4H-SiC, vacancy–F complex (V_Si–Fᵢ), 4H polytype, charge state -3, point group Cs / HSE06 at r2SCAN's lattice / F–C bond length at the defect: 1.393 Å